We ran r2SCAN on a F–vacancy defect pair (FO–VSi) in α-quartz O₂Si (in the q = +1 charge state) (remark: such values missed their lab check; an unsure alignment) and found that its initial-state O 1s binding-energy shift from the perfect crystal (one atom 3.8 Å from the defect's centre) is 0.32 eV, its initial-state O 1s binding-energy shift from the perfect crystal (one atom 4.3 Å from the defect's centre) is 0.52 eV, its initial-state O 1s binding-energy shift from the perfect crystal (one atom 4.5 Å from the defect's centre) is 0.53 eV, its initial-state O 1s binding-energy shift from the perfect crystal (one atom 4.7 Å from the defect's centre) is 0.42 eV and its initial-state O 1s binding-energy shift from the perfect crystal (one atom 4.8 Å from the defect's centre) is 3.29 eV. When a W–vacancy defect pair (WHf–VHf) in monoclinic HfO₄Zr in Pc (ferroelectric orthorhombic phase with alternating (001) planes of Hf and Zr, q = -2) is calculated with r2SCAN (remark: such values missed their lab check), the initial-state O 1s binding-energy shift from the perfect crystal (mean over 2 atoms 3.1 Å from the defect's centre) is -0.82 eV, the initial-state O 1s binding-energy shift from the perfect crystal (one atom 3.2 Å from the defect's centre) is 0.26 eV, the initial-state O 1s binding-energy shift from the perfect crystal (one atom 3.7 Å from the defect's centre) is 0.65 eV, the initial-state O 1s binding-energy shift from the perfect crystal (one atom 3.9 Å from the defect's centre, the lower in value of 2 sorts there) is -0.97 eV, the initial-state O 1s binding-energy shift from the perfect crystal (one atom 3.9 Å from the defect's centre, the higher in value of 2 sorts there) is 0.02 eV and the initial-state O 1s binding-energy shift from the perfect crystal (one atom 4.0 Å from the defect's centre) is -0.30 eV. We ran r2SCAN on F on O's site next to a vacancy of O in monoclinic HfO2 in P21/c (charge +1, on the O site with 4 Hf at 2.14 to 2.25 Å and the O site with 3 Hf at 2.04 to 2.14 Å) (remark: such values missed their lab check) and found that its initial-state O 1s binding-energy shift from the perfect crystal (one atom 3.6 Å from the defect's centre) is 0.40 eV, its initial-state O 1s binding-energy shift from the perfect crystal (one atom 3.8 Å from the defect's centre) is 0.37 eV, its initial-state O 1s binding-energy shift from the perfect crystal (one atom 3.9 Å from the defect's centre) is 0.24 eV, its initial-state O 1s binding-energy shift from the perfect crystal (one atom 4.6 Å from the defect's centre) is 0.42 eV and its initial-state O 1s binding-energy shift from the perfect crystal (one atom 5.5 Å from the defect's centre) is 0.32 eV. When Si on Zr's site in monoclinic ZrO2 in P21/c (charge 0) is calculated with r2SCAN (remark: such values missed their lab check), the initial-state O 1s binding-energy shift from the perfect crystal (one atom 3.5 Å from the defect's centre) is 0.08 eV and the initial-state O 1s binding-energy shift from the perfect crystal (one atom 3.7 Å from the defect's centre) is 0.14 eV. When a S dopant on an O site (SO) in α-Al₂O₃ in R-3c (in the q = 0 charge state) is calculated with r2SCAN (remark: such values missed their lab check), the initial-state O 1s binding-energy shift from the perfect crystal (mean over 4 atoms 2.7 Å from the defect's centre, the lower in value of 2 sorts there) is -0.17 eV, the initial-state O 1s binding-energy shift from the perfect crystal (mean over 2 atoms 2.7 Å from the defect's centre, the higher in value of 2 sorts there) is -0.04 eV, the initial-state O 1s binding-energy shift from the perfect crystal (mean over 3 atoms 2.8 Å from the defect's centre) is -0.01 eV, the initial-state O 1s binding-energy shift from the perfect crystal (mean over 2 atoms 2.9 Å from the defect's centre) is 0.01 eV and the initial-state O 1s binding-energy shift from the perfect crystal (mean over 2 atoms 3.8 Å from the defect's centre) is 0.27 eV. We ran r2SCAN on an Al–vacancy defect pair (AlGa–VGa) in monoclinic GaInO₄Zn in P2/m (row-ordered Ga/Zn, charge state -3) (remark: such values missed their lab check) and found that its initial-state O 1s binding-energy shift from the perfect crystal (one atom 1.1 Å from the defect's centre) is -2.50 eV, its initial-state O 1s binding-energy shift from the perfect crystal (one atom 2.5 Å from the defect's centre, the lower in value of 2 sorts there) is -1.22 eV, its initial-state O 1s binding-energy shift from the perfect crystal (one atom 2.5 Å from the defect's centre, the higher in value of 2 sorts there) is -1.03 eV, its initial-state O 1s binding-energy shift from the perfect crystal (one atom 2.7 Å from the defect's centre, the lower in value of 2 sorts there) is -2.09 eV, its initial-state O 1s binding-energy shift from the perfect crystal (one atom 2.7 Å from the defect's centre, the higher in value of 2 sorts there) is -1.87 eV and its initial-state O 1s binding-energy shift from the perfect crystal (one atom 2.8 Å from the defect's centre) is -1.24 eV. When a S–S defect pair (SO–SO) in OZn (in the q = +2 charge state) is calculated with r2SCAN (remark: such values missed their lab check), the initial-state O 1s binding-energy shift from the perfect crystal (one atom 3.0 Å from the defect's centre, the lower in value of 2 sorts there) is 0.65 eV, the initial-state O 1s binding-energy shift from the perfect crystal (one atom 3.0 Å from the defect's centre, the higher in value of 2 sorts there) is 0.72 eV, the initial-state O 1s binding-energy shift from the perfect crystal (mean over 2 atoms 3.1 Å from the defect's centre) is 0.95 eV, the initial-state O 1s binding-energy shift from the perfect crystal (mean over 2 atoms 3.6 Å from the defect's centre) is 0.68 eV and the initial-state O 1s binding-energy shift from the perfect crystal (one atom 3.7 Å from the defect's centre) is 0.77 eV. We ran r2SCAN on a Sc dopant on a Sn site (ScSn) in cassiterite (O₂Sn) (in the q = -1 charge state) (remark: such values missed their lab check) and found that its initial-state O 1s binding-energy shift from the perfect crystal (mean over 4 atoms 2.1 Å from the defect's centre, the lower in value of 2 sorts there) is -0.93 eV, its initial-state O 1s binding-energy shift from the perfect crystal (mean over 2 atoms 2.1 Å from the defect's centre, the higher in value of 2 sorts there) is -0.85 eV and its initial-state O 1s binding-energy shift from the perfect crystal (mean over 4 atoms 3.6 Å from the defect's centre) is -0.33 eV. We ran r2SCAN on a Si–vacancy defect pair (SiGa–VGa) in β-Ga₂O₃ in C2/m (defect charge -2, Ga site with CN = 4, host d(Ga–O) = 1.84–1.87 Å) (remark: such values missed their lab check) and found that its initial-state O 1s binding-energy shift from the perfect crystal (mean over 2 atoms 1.7 Å from the defect's centre) is -1.12 eV, its initial-state O 1s binding-energy shift from the perfect crystal (mean over 2 atoms 1.8 Å from the defect's centre) is -1.06 eV, its initial-state O 1s binding-energy shift from the perfect crystal (mean over 2 atoms 1.9 Å from the defect's centre) is -1.07 eV and its initial-state O 1s binding-energy shift from the perfect crystal (mean over 2 atoms 3.8 Å from the defect's centre) is -2.04 eV. When a Ta dopant on a Ge site (TaGe) in argutite (GeO₂) (in the q = +1 charge state) is calculated with r2SCAN (remark: such values missed their lab check), the initial-state O 1s binding-energy shift from the perfect crystal (mean over 4 atoms 2.0 Å from the defect's centre, the lower in value of 2 sorts there) is 0.57 eV, the initial-state O 1s binding-energy shift from the perfect crystal (mean over 2 atoms 2.0 Å from the defect's centre, the higher in value of 2 sorts there) is 0.63 eV, the initial-state Ge 2p binding-energy shift from the perfect crystal (mean over 2 atoms 2.9 Å from the defect's centre) is 0.43 eV, the initial-state O 1s binding-energy shift from the perfect crystal (mean over 4 atoms 3.3 Å from the defect's centre) is 0.33 eV and the initial-state O 1s binding-energy shift from the perfect crystal (mean over 3 atoms 3.4 Å from the defect's centre) is 0.30 eV. When a Mg–H defect pair (Mg_Ti–Hᵢ) in anatase O₂Ti in I4₁/amd (in the q = -1 charge state) is calculated with r2SCAN (remark: such values missed their lab check), the initial-state O 1s binding-energy shift from the perfect crystal (one atom 3.3 Å from the defect's centre) is -0.47 eV and the initial-state O 1s binding-energy shift from the perfect crystal (one atom 4.2 Å from the defect's centre) is -0.03 eV. When C on O's site next to interstitial H in bixbyite In2O3 in Ia-3 (charge +1) is calculated with r2SCAN (remark: such values missed their lab check), the initial-state O 1s binding-energy shift from the perfect crystal (one atom 3.4 Å from the defect's centre, the lower in value of 2 sorts there) is 0.08 eV, the initial-state O 1s binding-energy shift from the perfect crystal (one atom 3.4 Å from the defect's centre, the higher in value of 2 sorts there) is 0.49 eV, the initial-state O 1s binding-energy shift from the perfect crystal (one atom 4.0 Å from the defect's centre) is 0.77 eV and the initial-state O 1s binding-energy shift from the perfect crystal (one atom 4.8 Å from the defect's centre) is 0.54 eV.